Calculated properties

monoclinic Rh2CoLi2O6 [C2/m, no. 12] by r2SCAN+U => mean Bader atomic volume of lithium 3.1 Å^3, mean Bader atomic volume of cobalt 7.2 Å^3, mean Bader atomic volume of rhodium 11.3 Å^3, mean Bader atomic volume of oxygen 11.9 Å^3
monoclinic Pd2Zr6O [P21/c, no. 14] by DFT (r2SCAN) => mean Bader atomic volume of zirconium 18.6 Å^3, mean Bader atomic volume of palladium 25.7 Å^3, mean Bader atomic volume of oxygen 11.1 Å^3